DFT results

When CaMoF5 in P21/c, No. 14 is calculated with r2SCAN+U, the electric field gradient V_zz at Ca is -3.09 ×10²¹ V/m², the asymmetry parameter of the electric field gradient at Ca is 0.56, the unsigned quadrupole coupling constant (QCC) of Ca is 3.05 MHz, the highest ν_NQR(Ca) is 0.632 MHz, the electric field gradient V_zz at Mo is 7.75 ×10²¹ V/m² and the asymmetry parameter of the electric field gradient at Mo is 0.17. We ran DFT (r2SCAN) on Cs2UO2F4 in C2/m, No. 12 and found that its electric field gradient V_zz at O is 1.16 ×10²¹ V/m², its asymmetry parameter of the electric field gradient at O is 0.13, its unsigned quadrupole coupling constant (QCC) of O is 0.721 MHz, its highest ν_NQR(O) is 0.215 MHz, its electric field gradient V_zz at F is -3.54 ×10²¹ V/m² and its asymmetry parameter of the electric field gradient at F is 0.91. When Cd3ZnO4 in P-43m, No. 215 is calculated with DFT (r2SCAN), the electric field gradient V_zz at Cd is 5.74 ×10²¹ V/m², the asymmetry parameter of the electric field gradient at Cd is 0.00, the electric field gradient V_zz at Zn is 0.00 ×10²¹ V/m², the electric field gradient V_zz at O is 1.56 ×10²¹ V/m², the asymmetry parameter of the electric field gradient at O is 0.00 and the unsigned quadrupole coupling constant (QCC) of O is 0.965 MHz. When Cs2GeSiTe4 in Fddd is calculated with r2SCAN+rVV10, the electric field gradient V_zz at Cs is 6.77 ×10²¹ V/m², the asymmetry parameter of the electric field gradient at Cs is 0.41, the unsigned quadrupole coupling constant (QCC) of Cs is 0.561 MHz, the highest ν_NQR(Cs) is 0.118 MHz, the electric field gradient V_zz at Ge is -1.02 ×10²¹ V/m² and the asymmetry parameter of the electric field gradient at Ge is 0.52. We ran r2SCAN+rVV10 on ZrSnSeS3 in Pmn21, No. 31 and found that its electric field gradient V_zz at Zr is 5.35 ×10²¹ V/m², its asymmetry parameter of the electric field gradient at Zr is 0.10, its unsigned quadrupole coupling constant (QCC) of Zr is 22.7 MHz, its highest ν_NQR(Zr) is 6.81 MHz, its electric field gradient V_zz at Sn is 6.03 ×10²¹ V/m² and its asymmetry parameter of the electric field gradient at Sn is 0.12. We ran DFT (r2SCAN) on ZrTi4Ru in C2/m and found that its electric field gradient V_zz at Zr is 5.75 ×10²¹ V/m², its asymmetry parameter of the electric field gradient at Zr is 0.40, its unsigned quadrupole coupling constant (QCC) of Zr is 24.5 MHz, its highest ν_NQR(Zr) is 7.13 MHz, its electric field gradient V_zz at Ru is 4.89 ×10²¹ V/m² and its asymmetry parameter of the electric field gradient at Ru is 0.89. We ran DFT (r2SCAN) on Cu3Ag in Pmmm and found that its electric field gradient V_zz at Ag is 1.57 ×10²¹ V/m² and its asymmetry parameter of the electric field gradient at Ag is 0.52. When PbS3O10 in Pbcn, No. 60 is calculated with DFT (r2SCAN), the electric field gradient V_zz at Pb is 5.11 ×10²¹ V/m² and the asymmetry parameter of the electric field gradient at Pb is 0.50. We ran DFT (r2SCAN) on CoNi4Al5 in P4/mmm and found that its electric field gradient V_zz at Co is 0.57 ×10²¹ V/m², its asymmetry parameter of the electric field gradient at Co is 0.00, its unsigned quadrupole coupling constant (QCC) of Co is 5.75 MHz and its highest ν_NQR(Co) is 1.23 MHz. When Sr3Ru4Ga4 in I-43m, No. 217 is calculated with DFT (r2SCAN), the electric field gradient V_zz at Sr is -10.9 ×10²¹ V/m², the asymmetry parameter of the electric field gradient at Sr is 0.00, the unsigned quadrupole coupling constant (QCC) of Sr is 80.6 MHz, the highest ν_NQR(Sr) is 13.4 MHz, the electric field gradient V_zz at Ru is -6.53 ×10²¹ V/m² and the asymmetry parameter of the electric field gradient at Ru is 0.00. When CuIn2Se2S2 in C2 is calculated with r2SCAN+rVV10, the electric field gradient V_zz at Cu is -4.65 ×10²¹ V/m², the asymmetry parameter of the electric field gradient at Cu is 0.25, the unsigned quadrupole coupling constant (QCC) of Cu is 24.7 MHz, the highest ν_NQR(Cu) is 12.5 MHz, the electric field gradient V_zz at Se is -14.0 ×10²¹ V/m² and the asymmetry parameter of the electric field gradient at Se is 0.31. When FeRh6Pt in P-6m2, No. 187 is calculated with DFT (r2SCAN), the electric field gradient V_zz at Fe is 0.25 ×10²¹ V/m² and the asymmetry parameter of the electric field gradient at Fe is 0.56. We ran DFT (r2SCAN) on NbRh4Ga5 in P4/mmm, No. 123 and found that its electric field gradient V_zz at Nb is 6.42 ×10²¹ V/m², its asymmetry parameter of the electric field gradient at Nb is 0.00, its unsigned quadrupole coupling constant (QCC) of Nb is 49.7 MHz and its highest ν_NQR(Nb) is 8.28 MHz. We ran DFT (r2SCAN) on Hf3MnCo8 in R3m, No. 160 and found that its electric field gradient V_zz at Mn is -0.09 ×10²¹ V/m², its asymmetry parameter of the electric field gradient at Mn is 0.00, its unsigned quadrupole coupling constant (QCC) of Mn is 0.719 MHz and its highest ν_NQR(Mn) is 0.216 MHz. When GaAl7O12 in R-3, No. 148 is calculated with DFT (r2SCAN), the electric field gradient V_zz at Ga is 2.49 ×10²¹ V/m², the asymmetry parameter of the electric field gradient at Ga is 0.00, the unsigned quadrupole coupling constant (QCC) of Ga is 10.3 MHz and the highest ν_NQR(Ga) is 5.15 MHz. When BiSc6Se2S3 in C2/m, No. 12 is calculated with DFT (r2SCAN), the electric field gradient V_zz at Bi is 13.9 ×10²¹ V/m², the asymmetry parameter of the electric field gradient at Bi is 0.26, the unsigned quadrupole coupling constant (QCC) of Bi is 142 MHz, the highest ν_NQR(Bi) is 23.5 MHz, the electric field gradient V_zz at Se is 4.22 ×10²¹ V/m² and the asymmetry parameter of the electric field gradient at Se is 0.17. We ran r2SCAN+rVV10 on Na2MgBr4 in Cmmm, No. 65 and found that its electric field gradient V_zz at Na is -0.25 ×10²¹ V/m², its asymmetry parameter of the electric field gradient at Na is 0.34, its unsigned quadrupole coupling constant (QCC) of Na is 0.640 MHz, its highest ν_NQR(Na) is 0.326 MHz, its electric field gradient V_zz at Mg is 0.27 ×10²¹ V/m² and its asymmetry parameter of the electric field gradient at Mg is 0.69. When CrPHS in R3m is calculated with r2SCAN+rVV10, the electric field gradient V_zz at Cr is -5.27 ×10²¹ V/m², the asymmetry parameter of the electric field gradient at Cr is 0.00, the unsigned quadrupole coupling constant (QCC) of Cr is 19.1 MHz, the highest ν_NQR(Cr) is 9.55 MHz, the electric field gradient V_zz at P is -0.33 ×10²¹ V/m² and the asymmetry parameter of the electric field gradient at P is 0.00. We ran r2SCAN+rVV10 on La4BiTe7 in P-4m2, No. 115 and found that its electric field gradient V_zz at Bi is -110 ×10²¹ V/m², its asymmetry parameter of the electric field gradient at Bi is 0.00, its unsigned quadrupole coupling constant (QCC) of Bi is 1121 MHz and its highest ν_NQR(Bi) is 187 MHz. When Fr2ThI6 in Fm-3m, No. 225 is calculated with r2SCAN+rVV10, the electric field gradient V_zz at Fr is 0.00 ×10²¹ V/m², the electric field gradient V_zz at Th is 0.00 ×10²¹ V/m², the electric field gradient V_zz at I is 5.49 ×10²¹ V/m², the asymmetry parameter of the electric field gradient at I is 0.00, the unsigned quadrupole coupling constant (QCC) of I is 91.4 MHz and the highest ν_NQR(I) is 27.4 MHz. We ran DFT (r2SCAN) on ZrMnGe in P4/nmm, No. 129 and found that its electric field gradient V_zz at Zr is -3.18 ×10²¹ V/m², its asymmetry parameter of the electric field gradient at Zr is 0.00, its unsigned quadrupole coupling constant (QCC) of Zr is 13.5 MHz, its highest ν_NQR(Zr) is 4.06 MHz, its electric field gradient V_zz at Mn is -0.46 ×10²¹ V/m² and its asymmetry parameter of the electric field gradient at Mn is 0.00. When Ta4Ru2N in Fd-3m, No. 227 is calculated with DFT (r2SCAN), the electric field gradient V_zz at Ru is 3.49 ×10²¹ V/m², the asymmetry parameter of the electric field gradient at Ru is 0.00, the unsigned quadrupole coupling constant (QCC) of Ru is 38.8 MHz, the highest ν_NQR(Ru) is 11.6 MHz, the electric field gradient V_zz at N is 0.39 ×10²¹ V/m² and the asymmetry parameter of the electric field gradient at N is 0.00. When tetragonal NaBH4 in P42/nmc, No. 137 is calculated with DFT (r2SCAN), the electric field gradient V_zz at Na is -0.41 ×10²¹ V/m², the asymmetry parameter of the electric field gradient at Na is 0.00, the unsigned quadrupole coupling constant (QCC) of Na is 1.02 MHz, the highest ν_NQR(Na) is 0.512 MHz, the electric field gradient V_zz at B is 0.006 ×10²¹ V/m² and the asymmetry parameter of the electric field gradient at B is 0.00. When Y2Ni2In in Cmmm, No. 65 is calculated with DFT (r2SCAN), the electric field gradient V_zz at In is -12.1 ×10²¹ V/m², the asymmetry parameter of the electric field gradient at In is 0.18, the unsigned quadrupole coupling constant (QCC) of In is 227 MHz and the highest ν_NQR(In) is 37.7 MHz.